We ran scalar-relativistic PBE0 on an isolated neutral N–Ti atom pair (lowest electronic state found, relative to the separate atoms) (remark: not checked against measurements) and found that its interaction energy ΔE_int at 0.1 Å is 11200.6 eV, its interaction energy ΔE_int at 0.125 Å is 7847.9 eV, its interaction energy ΔE_int at 0.15 Å is 5767.2 eV, its interaction energy ΔE_int at 0.2 Å is 3366.6 eV, its interaction energy ΔE_int at 0.25 Å is 2099.9 eV and its interaction energy ΔE_int at 0.3 Å is 1385.7 eV.

When the reaction C5H14NSi* + H2O → SiMe3(NMe2) + OH* at a full inhibitor layer of (dimethylamino)trimethylsilane (bound by SiMe3(NMe2) → SiC5H14N* + ½ H2; 2.0 per nm²) on clean Mo(110) surface (1.54 nm² cell) is calculated with RPBE//r²SCAN+rVV10 (remark: r2SCAN+rVV10 missed its lab check on layers' densities and losses), the ΔE_TS (vs. separated reactants) is 0.72 eV, the ΔE_rxn (separated reactants → adsorbed products) is -0.19 eV, the energy of the separated products relative to the separated reactants is -1.10 eV, the reaction energy from the separated reactants to the separated products, with the surface annealed is -1.49 eV and the ΔE_des (gaseous product) is -0.91 eV.

We ran r²SCAN+rVV10 on a C atom (in C4H10Ga; bonded to 2 H, C and Ga; one of 2 alike) of reacted GaEt3 (split into C4H10Ga (on Al and Ni) and C2H5 (on Al and Ni)) on bare NiAl(110) (coverage 1.08 per nm²) (remark: other products may be lower) and found that its shortest C-H bond distance is 1.09 Å, its largest bonded C–H distance is 1.10 Å, its d_C-C is 1.53 Å, its r(C-Ga) is 2.01 Å and its vertical distance above the highest heavy atom of the adsorbate-free surface is 3.2 Å.

We ran r²SCAN+rVV10 on the band of the bend of OH bonded to Si (mixed with the Si-O stretch of OH bonded to Si; the higher in wavenumber of 2 such; one mode per cell) at the reacting site after the step O-H* + SiH2I2 → O-SiH2I* + HI on low-cristobalite SiO2(101) (single-silanol coverage: 4.9 nm⁻²) (1.6 nm² cell) (remark: the product may have lower forms) and found that its participation of the named motion in the band is 41 %.

When intact adsorbed MeNH2 on clean Cu(111) surface (coverage 1.14 per nm²) is calculated with r²SCAN on r²SCAN+rVV10 geometries, the work function of the adsorbate-covered surface is 3.78 eV.

When the removal of one surface atom as SiF(g) on Si0.5Ge0.5(100), with OH on each dimer's Si and H on its Ge, on alternate sides of the row, after replacing 0.8 OH per nm² by F (1.23 nm² cell) is calculated with RPBE//r²SCAN+rVV10 (remark: not checked against measurements; an upper bound; one random arrangement of the alloy), the minimum removal energy over the sites sampled, any ligands coming from the surface is 4.98 eV.

When the reaction cyclo[CH(Si)CHCHCHCH]* → (Cp)* + Si* on Ni/Si-terminated NiSi(111) is calculated with rev-vdW-DF2 (remark: this method missed its lab check), the forward activation barrier from the adsorbed reactant is 0.37 eV.

When a substrate-free Hf0.5Zr0.5O2 film with a thickness of 12 cation layers, cut parallel to the (001) plane of the polar Pca21 crystal (polar axis c, Hf and Zr in alternate planes, with 1 × (OH⁻ added on the positive face and H⁺ added on the negative face) per 26 Å² cell) is calculated with r²SCAN+rVV10 (remark: not checked against measurements), the Δd_1,2/d_bulk (cation layers counted from the positive-polarization face) is -4.0 %, the Δd_2,3/d_bulk (cation layers counted from the positive-polarization face) is -0.6 %, the Δd_3,4/d_bulk (cation layers counted from the positive-polarization face) is -0.4 %, the Δd_4,5/d_bulk (cation layers counted from the positive-polarization face) is -0.2 %, the Δd_5,6/d_bulk (cation layers counted from the positive-polarization face) is -0.2 % and the Δd_6,7/d_bulk (cation layers counted from the positive-polarization face) is -0.1 %.

When the gas-phase ion-pair formation e⁻ + Ni(NMe2) → Ni⁺ + NMe2⁻ + e⁻ is calculated with PBE0-D3(BJ)//ωB97X-D3(BJ) (remark: not checked against measurements; the double hybrid and the other functionals disagree), the 0 K thermochemical threshold energy is 9.51 eV.

We ran scalar-relativistic r²SCAN on an isolated neutral Br–Y atom pair (lowest electronic state found, positive if the Y end is positive) and found that its dipole moment at R = 1.3 Å is -1.05 D, its dipole moment at R = 1.4 Å is -0.13 D, its dipole moment at R = 1.5 Å is 0.26 D, its dipole moment at R = 1.6 Å is 0.70 D, its dipole moment at R = 1.8 Å is 0.95 D and its dipole moment at R = 2 Å is 1.02 D.

When the aqueous cleavage of the Si-Si bond of SiH(SiH3)2-SiH3 (a cluster model of silicon) by water (3 further explicit waters, in pure water, direct path with no adduct) is calculated with DLPNO-CCSD(T)/CBS//B3LYP-D4 plus ωB97M-V/SMD solvation (remark: this method missed its lab check), the relative Gibbs energy of the pre-reactive complex (25 °C, separated reactants as zero) is 23.8 kJ/mol, the Gibbs free energy of TS1 (Si–O formation, Si–Si cleavage and H transfer) relative to the separated reactants at 25 °C is 157.1 kJ/mol, the G_rel of the intermediate after bond scission and attachment of a new group to the center (25 °C, reference: separated reactants) is 146.3 kJ/mol and the free energy of the product complex with respect to the isolated reactants at 25 °C is -23.6 kJ/mol.

We ran LC-ωPBE-D3(BJ)/SMD//B3LYP-D4 on the aqueous cleavage of the Si-O bond of Si(OSiH3)2(NH2)-OSiH3 (a cluster model of silicon oxynitride) by H3PO4 (3 further explicit waters, etchant at 1 mol/L, associative path) (remark: this method missed its lab check; the change with temperature is unreliable; probably overstates the barrier, as another protonated group would leave first) and found that its lg(k/s⁻¹) per bond from Eyring theory at 80 °C and c(etchant) = 1 mol/L is 4.9 and its lg(k/s⁻¹) per bond from Eyring theory at 160 °C and c(etchant) = 1 mol/L is 4.8.

We ran HSE06 on r²SCAN geometries (VASP) on the Te-on-Si substitutional defect at the (0001)-plane I3 (T2) SF in Si (elemental silicon) [P63/mmc, hexagonal] (charge 0) (remark: not checked against measurements) and found that its segregation energy at the site closest to the fault plane (negative = bound) is 0.090 eV and its E_seg at the most stable site near the fault, negative for binding is -0.022 eV.

When the reaction Hf(NMe2)4 → C8H23HfN4* + H* (by C-H scission; Hf(NMe2)4 = tetrakis(dimethylamido)hafnium) at a full inhibitor layer of diethyl sulfide (bound by Et2S → C2H5S* + C2H5*; 2.5 per nm²) on clean Ru(0001) surface (1.57 nm² cell) is calculated with rev-vdW-DF2//r²SCAN+rVV10 (remark: not checked against measurements; the inhibitors move aside, over an unknown barrier), the ΔE_TS (vs. separated reactants) is 0.53 eV, the barrier height measured from the adsorbed state is 1.27 eV, the shift of the transition-state energy by the inhibitor, inhibited less uninhibited surface, each at its best site is 3.36 eV and the ΔE_rxn (separated reactants → adsorbed products) is -0.05 eV.

We ran ωB97M-V//ωB97X-D3(BJ) on the gas-phase dissociative ionization e⁻ + BMe2(PH3) → BMe2 + PH3⁺ + 2 e⁻ (remark: not checked against measurements) and found that its 0 K thermochemical threshold energy is 10.71 eV.

When wurtzite GaN with Ca on 12.5% of the cation sites and Zr on 12.5% of the cation sites (stress-free, one quasi-random Ga36Ca6Zr6N48 cell, lowest unconstrained path found for polarization reversal in 48 formula units) is calculated with DFT-r2SCAN (remark: not checked against measurements), the energy barrier to polarisation reversal, ΔE_b is 71.9 meV per formula unit.

When a metal-ferroelectric-metal stack of (001)-oriented P4mm BaTiO3 and Pt(001) electrodes at zero bias (21 cation planes thick, ending in TiO2, fcc Pt strained to fit the film, abrupt single-domain model, planes counted from the interface that the polarization points away from) is calculated with r²SCAN+rVV10 (remark: not checked against measurements), the layer-resolved density of states at E_F for cation layer 19 is 0.27 per eV per cation, the layer-resolved density of states at E_F for cation layer 20 is 0.014 per eV per cation and the layer-resolved density of states at E_F for cation layer 21 is 0.18 per eV per cation.

We ran B2GP-PLYP-D3(BJ)//ωB97X-D3(BJ) on the gas-phase dissociative ionization e⁻ + InH(OtBu) → In(OtBu)⁺ + H + 2 e⁻ (remark: not checked against measurements) and found that its 0 K thermochemical threshold energy is 8.98 eV.

When oxygen vacancy in amorphous InGaZnO4 (168-atom sample no. 1, Fermi level at the conduction band minimum, against ½O2) is calculated with DFT-HSE06 (remark: a learned potential made the glass; not checked against measurements; the highest saddle's energy is only estimated), the sum of the lowest formation energy and the long-range migration barrier, charge +2 is 3.61 eV.

When O–P bond cleavage in adsorbed PO, leaving O* and P*, on Al3Ta(110) with Al termination is calculated with rev-vdW-DF2 (remark: not checked against measurements), the reaction energy with each species adsorbed separately is -1.47 eV.

When an isolated pair of neutral Rb and Cs atoms (lowest electronic state found, the interaction energy over the bare nuclei's repulsion) is calculated with scalar-relativistic r²SCAN (remark: not checked against measurements), the V(r)/[Z₁Z₂e²/(4πε₀r)] at a separation of 0.8 Å is 0.0169, the V(r)/[Z₁Z₂e²/(4πε₀r)] at a separation of 0.9 Å is 0.0122, the V(r)/[Z₁Z₂e²/(4πε₀r)] at a separation of 1 Å is 0.00923, the V(r)/[Z₁Z₂e²/(4πε₀r)] at a separation of 1.1 Å is 0.00712, the V(r)/[Z₁Z₂e²/(4πε₀r)] at a separation of 1.2 Å is 0.00554 and the V(r)/[Z₁Z₂e²/(4πε₀r)] at a separation of 1.3 Å is 0.00432.

When Nb substituting for Si in β-trisilicon tetranitride (net spin 2 μB at charge -1 and 1 μB at charge -2) is calculated with HISS + one-dimensional multiphonon theory with HSE06 coupling (remark: such values missed their lab check badly, and real capture can be far faster), the electron capture cross section by direct multiphonon emission at 300 K for the defect in charge state -1 is 3.4e-17 cm².

We ran one-shot HSE06 on r²SCAN+rVV10 orbitals and geometries on a substrate-free HfO2 film with a thickness of 6 cation layers, cut parallel to the (001) plane of the polar Pca21 crystal (polar axis c, at +1.5% biaxial strain, with 1 × (OH⁻ added on the positive face and H⁺ added on the negative face) per 27 Å² cell) (remark: not checked against measurements; sensitive to the arrangement of H; the k-mesh can miss a band edge) and found that its electron affinity χ of the positively poled surface, referenced to the bulk conduction band minimum is 1.46 eV and its electron affinity from the bulk CBM at the negative polar surface is 1.16 eV.

When the reaction Si-C + NH3 → Si-NH2 + H-C of one molecule with one Si-C bond in organosilicate glass (SiCOH) with CH2 as a quarter of its bridges (modelled as Si32C16O48H32) (at one 1.85 Å bond picked as typical, with the attacked Si bonded to 2 O and 2 C, and the leaving C to 2 H and 2 Si at angles of 110°, 110° and 111° to the bond) is calculated with PBE0-D3(BJ) on r²SCAN+rVV10 geometries (remark: the same calculation in r2SCAN+rVV10 missed its lab check on reaction energies; the glass is a bond-switching model), the reaction energy relative to the gas-phase molecule and the pristine glass (negative = exothermic) is 0.17 eV.